Relaxed structures from a DFT study of Mg on Hf's site near the interface of monoclinic HfO2(001) on amorphous SiO2

They can include metastable forms and reference structures, such as a clean host or a free molecule. Learned potentials proposed many of the starting structures, and made any amorphous part.

A periodic cell (Hf99MgO356Si78, charge -1, net moment 1 μB), relaxed in HSE06:
534
Lattice="11.5873 11.5557 0 -11.3424 11.5557 0 0 0 26.6217" pbc="T T T"
O 0.489 4.029 0.006
O -1.027 1.803 0.094
O 1.003 6.657 0.055
O 7.935 8.822 0.13
O -3.641 8.862 0.05
O 3.413 11.237 0.061
O -8.014 11.349 0.071
O -0.851 13.378 0.086
O 0.616 15.632 0.067
O -5.363 15.703 0.133
O 3.003 20.198 0.09
O 3.099 8.376 0.248
O 1.29 18.284 0.2
O 6.283 15.683 0.303
O -1.857 5.301 0.523
O 2.914 13.811 0.513
O -8.611 13.851 0.525
O 0.704 20.855 0.495
O 0.688 9.36 0.627
Hf -5.766 11.41 0.623
O -3.912 11.905 0.581
O -1.776 16.877 0.551
O 6.071 6.394 0.75
Mg 4.075 6.571 0.789
O -5.991 7.015 0.796
Hf 5.577 11.319 0.783
O 7.503 11.693 0.755
Hf -1.192 9.032 0.949
Hf 3.699 18.337 0.955
Hf -1.343 20.559 0.97
Hf 0.714 2.23 1.218
Hf 0.91 13.76 1.221
Hf -3.711 16.205 1.211
Hf -3.714 4.492 1.257
Hf 9.182 12.319 1.421
Hf -2.232 12.382 1.385
Hf 4.853 14.735 1.382
Hf 2.354 9.948 1.503
Hf -6.799 14.724 1.482
Hf 0.153 5.61 1.556
Hf -4.583 8.036 1.643
Hf -9.066 10.101 1.555
Hf 0.262 17.141 1.595
Hf 6.907 7.888 1.72
O -3.127 14.362 1.722
O 3.741 16.451 1.75
O 3.604 4.918 1.766
O 5.762 9.509 1.795
O -5.628 9.763 1.838
O -10.168 11.867 1.766
O 1.349 11.886 1.805
O 8.407 14.226 1.809
O -0.827 7.336 2.023
O -0.713 18.906 2.015
O -1.353 10.744 2.405
O 10.1 10.667 2.4
O -5.931 13.003 2.379
O 5.623 13.037 2.38
O 0.889 3.769 2.517
O -3.726 6.186 2.457
O 1.054 15.316 2.54
O -8.179 8.357 2.561
O -3.487 17.655 2.632
O -0.666 1.738 2.739
O 3.217 8.442 2.727
O 8.605 8.627 2.727
O -2.839 8.683 2.74
O 4.001 11.001 2.682
O -0.554 13.329 2.714
O -7.642 10.956 2.792
O -5.127 15.617 2.756
O 6.43 15.599 2.828
O 1.809 17.826 2.815
O 1.557 6.263 2.901
O -1.176 5.105 3.215
O -3.225 12.164 3.248
O -7.882 14.39 3.237
O 3.682 14.409 3.23
O 1.211 9.755 3.31
O 8.289 12.127 3.333
O -0.938 16.69 3.275
O 1.358 21.287 3.256
O 5.845 7.509 3.445
O -5.563 7.613 3.486
Hf 0.351 11.556 3.628
Hf -4.215 13.89 3.632
Hf 2.603 4.68 3.667
Hf -1.975 6.977 3.698
Hf 4.799 9.307 3.712
Hf -6.617 9.354 3.726
Hf -11.138 11.558 3.65
Hf 7.259 13.86 3.692
Hf 2.753 16.166 3.684
Hf -1.816 18.504 3.754
Hf -7.378 12.591 4.044
Hf 4.107 12.591 4.009
Hf -0.616 3.379 4.139
Hf 1.767 7.939 4.149
Hf -2.789 10.324 4.065
Hf 8.662 10.291 4.106
Hf 1.909 19.49 4.129
Hf -5.148 5.723 4.154
Hf -0.472 14.899 4.152
Hf -5.033 17.223 4.217
O 6.657 10.015 4.423
O -4.811 10.072 4.428
O -9.418 12.327 4.418
O 2.078 12.346 4.409
O -2.614 3.052 4.508
O 4.315 5.364 4.514
O -2.497 14.627 4.474
O 4.445 16.968 4.468
O -0.265 7.576 4.584
O -0.085 19.123 4.582
O -0.928 10.566 5.048
O 10.548 10.554 5.048
O -5.48 12.903 5.021
O 5.989 12.858 5.038
O 1.293 3.652 5.093
O -3.257 5.939 5.119
O 1.44 15.2 5.103
O 3.668 8.227 5.221
O -7.811 8.267 5.153
O -3.11 17.493 5.185
O -0.319 1.468 5.334
O -7.079 10.735 5.343
O 4.362 10.71 5.318
O -0.179 13.03 5.327
O 2.07 6.084 5.437
O -2.53 8.405 5.384
O -4.738 15.343 5.36
O 6.72 15.331 5.382
O 2.195 17.641 5.415
O -2.371 19.939 5.381
O 1.362 8.973 5.944
O -3.183 11.324 5.905
O 8.278 11.272 5.935
O -7.753 13.603 5.901
O 3.728 13.599 5.904
O 1.499 20.544 5.915
O -0.973 4.392 5.956
O -5.508 6.607 6.045
O -0.837 15.923 5.971
O 5.961 6.599 6.061
Hf 1.583 1.751 6.271
Hf -2.988 4.065 6.333
Hf -0.621 8.627 6.336
Hf -5.167 10.975 6.275
Hf 6.271 10.953 6.265
Hf 1.732 13.291 6.27
Hf -2.851 15.615 6.338
Hf -0.471 20.185 6.345
Hf 3.925 6.364 6.388
Hf 4.059 17.919 6.367
Hf 3.11 9.649 6.748
Hf -8.349 9.669 6.739
Hf -1.431 11.975 6.695
Hf 10.024 11.979 6.703
Hf -6.029 14.311 6.706
Hf 5.443 14.305 6.709
Hf 0.769 5.07 6.779
Hf -3.762 7.358 6.78
Hf 0.905 16.62 6.782
Hf -3.63 18.902 6.807
O 2.14 11.446 7.043
O -9.324 11.458 7.045
O -4.751 9.137 7.094
O 6.712 9.12 7.097
O -2.37 13.79 7.121
O 9.084 13.791 7.123
O 4.489 16.092 7.135
O 4.378 4.534 7.157
O -0.153 6.86 7.243
O -0.023 18.412 7.237
O -0.587 10.287 7.649
O -5.134 12.613 7.648
O -0.461 21.841 7.645
O 1.649 3.36 7.71
O 6.332 12.598 7.651
O 1.781 14.912 7.711
O -2.896 5.663 7.769
O -7.463 7.967 7.762
O 4.001 7.956 7.801
O -2.762 17.203 7.797
O 0.101 1.296 7.945
O -6.677 10.527 7.928
O 4.789 10.52 7.919
O 0.23 12.849 7.944
O -2.111 8.198 8.04
O -4.319 15.183 7.98
O 7.146 15.185 7.989
O 2.577 17.476 8.038
O -1.979 19.749 8.04
O 2.451 5.916 8.051
O 2.014 9.305 8.521
O -2.522 11.637 8.507
O 8.958 11.644 8.522
O -7.064 13.984 8.531
O 4.414 13.992 8.54
O 2.133 20.863 8.503
O -0.312 4.71 8.619
O -0.175 16.266 8.624
O -4.801 7.042 8.677
O 6.673 7.036 8.69
Hf -5.793 8.813 8.929
Hf 5.671 8.807 8.934
Hf -10.373 11.12 8.867
Hf 1.09 11.114 8.867
Hf -3.427 13.428 8.886
Hf 8.034 13.43 8.891
Hf 3.327 4.208 8.97
Hf 3.45 15.765 8.964
Hf -1.229 6.516 9.063
Hf -1.103 18.066 9.068
Hf -6.637 12.155 9.276
Hf 4.832 12.152 9.273
Hf 0.16 2.899 9.368
Hf -4.36 5.211 9.423
Hf -2.083 9.84 9.352
Hf 9.383 9.838 9.353
Hf 0.289 14.448 9.364
Hf -4.237 16.758 9.436
Hf 2.618 19.115 9.443
Hf 2.495 7.555 9.458
O -4.07 9.539 9.728
O 7.398 9.54 9.726
O -8.632 11.813 9.667
O 2.834 11.817 9.66
O -1.828 2.445 9.867
O 0.529 7.104 9.93
O -1.702 13.998 9.861
O -6.244 16.447 9.867
O 5.222 16.456 9.857
O 0.658 18.662 9.923
O -0.207 10.133 10.205
O -4.754 12.403 10.246
O 6.714 12.398 10.248
O -0.082 21.692 10.2
O 2.019 3.182 10.305
O 2.148 14.736 10.302
O -2.504 5.379 10.396
O -7.038 7.742 10.386
O 4.432 7.739 10.405
O -2.377 16.939 10.414
O 0.468 0.995 10.545
O -6.322 10.232 10.51
O 5.141 10.229 10.508
O 0.592 12.547 10.546
O -4 14.848 10.524
O 7.458 14.85 10.525
O 2.837 5.6 10.643
O 2.959 17.157 10.632
O -1.77 7.911 10.741
O -1.641 19.467 10.735
O 2.112 8.831 11.117
O 8.975 10.947 11.14
O -2.493 10.958 11.134
O -7.022 13.183 11.062
O 4.446 13.174 11.062
O 2.236 20.391 11.104
O -0.212 3.875 11.253
O -0.084 15.422 11.253
O -4.747 6.127 11.521
Hf -9.018 12.767 11.519
Hf 2.451 12.763 11.515
O -4.624 17.671 11.52
Hf -2.248 3.634 11.578
Hf 4.713 5.925 11.626
Hf -4.4 10.459 11.597
Hf 7.067 10.452 11.598
Hf -2.118 15.179 11.581
Hf 4.838 17.483 11.617
Hf 0.116 8.249 11.713
Hf 0.245 19.804 11.707
Hf -0.706 11.53 11.829
Hf 10.761 11.531 11.826
Hf -5.211 13.758 11.785
Hf 6.256 13.754 11.783
Hf -7.61 9.468 11.891
Hf 3.856 9.463 11.896
Hf 1.554 4.592 12.03
Hf 1.682 16.145 12.022
O -8.439 11.143 12.344
O 3.024 11.139 12.343
Hf -3.051 7.036 12.387
O -3.934 8.766 12.38
O 7.53 8.751 12.371
Hf -2.922 18.578 12.372
O -6.33 15.413 12.495
O 5.136 15.41 12.485
O 1.463 6.869 12.58
O 1.591 18.428 12.572
O -0.451 9.837 12.716
O -0.316 21.392 12.708
O 2.542 2.89 12.844
O -1.708 13.2 12.799
O 9.762 13.201 12.794
O 2.666 14.444 12.838
O -4.142 12.229 12.876
O 7.327 12.226 12.873
O -7.456 7.71 12.994
O 4.006 7.709 13.006
O -3.728 14.627 13.035
O 7.74 14.626 13.031
O -2.118 4.945 13.091
O -6.008 10.506 13.086
O 5.459 10.504 13.085
O -1.983 16.485 13.091
O -0.979 7.069 13.185
O -10.651 12.205 13.154
O 0.807 12.203 13.16
O -0.852 18.616 13.176
O 3.29 5.387 13.277
O 3.417 16.944 13.266
Si -7.346 14.661 13.539
Si 4.121 14.66 13.533
Si 2.719 6.879 13.591
O -6.562 13.155 13.595
O 4.903 13.154 13.593
Si -3.098 13.261 13.64
Si 8.372 13.26 13.634
Si 2.847 18.435 13.583
O 0.471 4.774 13.655
O 0.607 16.331 13.652
Si -0.879 5.578 13.94
Si -0.748 17.127 13.935
Si -6.312 11.61 14.229
Si 5.155 11.609 14.227
O 1.601 9.819 14.274
O 1.731 21.372 14.268
O -3.39 6.94 14.375
O -3.261 18.469 14.358
Si -10.642 11.271 14.461
Si 0.82 11.275 14.471
O 4.008 15.059 15.049
O 2.31 7.402 15.07
O -0.676 11.008 15.088
O 10.784 11.002 15.058
O -7.545 11.066 15.076
O 3.926 11.058 15.077
O -7.457 15.055 15.058
O 2.438 18.956 15.063
O -3.154 13.24 15.265
O 8.319 13.242 15.259
O -5.212 11.806 15.385
O 6.259 11.81 15.378
O -1.051 5.377 15.544
Si 1.621 8.794 15.54
O -0.923 16.919 15.538
Si 1.748 20.348 15.534
O -2.493 9.102 15.603
O 8.976 9.081 15.573
O -9.841 11.951 15.72
O 1.634 11.96 15.718
Si -3.238 7.657 15.789
Si -3.11 19.192 15.767
O 0.079 8.632 15.969
Si -1.098 9.759 16.041
O 0.205 20.189 15.96
Si -0.979 21.31 16.011
Si -4.459 12.942 16.232
Si 7.011 12.948 16.221
Si -8.57 11.124 16.302
Si 2.9 11.127 16.302
O 6.771 7.845 16.404
O -4.694 7.862 16.439
O -5.35 14.295 16.444
O 6.118 14.299 16.431
Si -6.747 15.134 16.49
Si 4.721 15.137 16.48
O -9 9.593 16.677
O 2.462 9.598 16.68
O 4.747 5.158 16.773
O 4.879 16.716 16.761
O -2.447 6.865 16.992
O -2.325 18.406 16.98
Si -1.214 5.832 17.082
Si -1.089 17.375 17.075
O -1.192 10.293 17.547
O 10.253 10.31 17.507
O -7.814 14.521 17.524
O 3.652 14.524 17.512
O 0.138 6.559 17.593
O 4.572 7.713 17.64
O -7.945 11.877 17.574
O 3.528 11.88 17.571
O 0.264 18.104 17.578
O -6.893 7.703 17.668
O -4.14 12.328 17.693
O 7.334 12.337 17.681
Si -5.384 8.309 17.809
Si 6.083 8.319 17.764
O 6.325 9.903 17.85
Si 4.185 6.159 17.92
O -5.15 9.895 17.916
Si 4.316 17.698 17.924
O 2.609 6.016 18.14
O 2.737 17.548 18.126
O -1.448 4.664 18.225
O -1.318 16.209 18.223
Si -8.27 13.245 18.381
Si 3.209 13.25 18.381
O 1.501 1.717 18.712
Si -4.424 11.089 18.729
Si 7.039 11.084 18.694
O 1.64 13.272 18.729
Si 1.186 6.372 18.797
Si 1.318 17.918 18.778
Si -1.384 10.586 19.108
Si 10.069 10.583 19.07
O 4.968 5.673 19.245
O -4.823 7.674 19.205
O 6.655 7.702 19.164
O 5.095 17.191 19.241
O -2.985 10.705 19.38
O 8.472 10.69 19.355
O 10.865 11.93 19.445
O -0.586 11.937 19.467
O 1.447 19.272 19.627
Si -0.764 4.375 19.699
O 0.645 5.175 19.737
O 1.305 7.715 19.665
O -7.367 13.281 19.703
O 4.127 13.292 19.69
Si -0.631 15.927 19.699
O 0.769 16.739 19.737
Si 0.382 1.468 19.859
O -5.492 11.418 19.893
O 5.961 11.386 19.852
Si 0.526 13.022 19.882
O -0.598 20.941 19.929
O -0.451 2.83 20.009
Si 6.138 6.446 20.032
O -0.714 9.402 19.993
O -0.307 14.389 20.027
Si -5.343 6.407 20.061
O -4.105 5.428 20.335
O -3.974 17.011 20.3
O -9.651 10.12 20.458
O 1.834 10.118 20.481
Si 0.846 20.468 20.5
Si 0.734 8.919 20.552
Si -6.529 12.344 20.705
Si 4.968 12.344 20.68
O -1.689 4.86 20.936
O -1.569 16.416 20.929
O 1.327 12.544 21.229
O -10.162 12.55 21.208
O -6.047 6.791 21.476
O 5.457 6.855 21.456
O 3.831 11.544 21.542
O 5.991 13.256 21.514
Si -3.04 16.576 21.542
Si -3.154 5.009 21.573
Si -9.276 11.228 21.591
Si 2.231 11.229 21.606
O -7.671 11.536 21.558
O -5.548 13.277 21.572
O -6.134 15.787 21.945
O 5.337 15.72 21.99
O 0.596 8.482 22.106
O -3.623 15.161 22.14
O 0.671 20.024 22.05
O 7.867 15.145 22.176
Si 6.37 14.54 22.395
Si -5.13 14.593 22.378
Si 5.004 5.73 22.523
Si 5.129 17.223 22.567
O -3.2 6.195 22.693
O -3.108 17.759 22.668
O 3.481 5.829 22.998
O -9.763 10.599 23.023
O 1.805 10.593 23.05
O 3.639 17.329 23.115
Si 0.859 20.875 23.413
Si 0.9 9.285 23.485
O -5.49 5.817 23.846
O -5.413 17.434 23.841
O 6.168 14.003 23.915
O -5.35 14.163 23.929
O -0.583 21.342 23.945
Si -4.113 6.618 23.988
Si -3.987 18.162 23.988
O -0.494 9.736 24.138
O -4.424 8.181 24.196
O 1.573 4.707 24.259
O 7.087 8.157 24.298
O -1.152 12.185 24.302
O 10.229 12.222 24.318
O -0.304 2.965 24.393
Si 3.072 5.202 24.433
O -3.082 10.316 24.425
O -0.111 14.513 24.416
O 1.819 16.209 24.395
O 1.657 8.328 24.54
O 8.255 10.388 24.505
O 3.651 12.943 24.597
O -7.832 13.065 24.622
Si 3.335 16.693 24.585
O 1.458 19.956 24.593
O -0.859 5.487 24.744
Si -1.583 10.701 24.823
Si 9.785 10.736 24.799
O -0.656 17.021 24.773
Si 4.923 13.94 24.926
Si -6.596 14.106 24.933
O -7.325 15.553 24.929
Si 0.23 4.35 25.044
O 4.25 15.402 24.957
Si 0.436 15.884 25.081
Si -0.422 1.598 25.201
Si -4.195 9.429 25.231
Si -0.242 13.132 25.198
O -3.379 6.05 25.314
Si 7.251 9.413 25.338
O -3.211 17.519 25.258
O 3.208 6.379 25.531
O -5.489 10.323 25.589
O -10.248 12.634 25.654
O 1.252 12.615 25.682
O 3.579 17.756 25.715
Si -1.838 6.237 25.792
O 5.918 10.185 25.751
Si -1.686 17.746 25.775
Si 2.064 7.591 25.919
O -1.441 7.751 26.018
Si 2.884 12.596 25.989
Si -8.624 12.662 25.982
O -1.234 19.252 25.999
Si 1.51 19.761 26.193
O 9.949 10.741 26.413
O -1.517 10.787 26.439
O 5.325 13.33 26.391
O -6.139 13.529 26.396
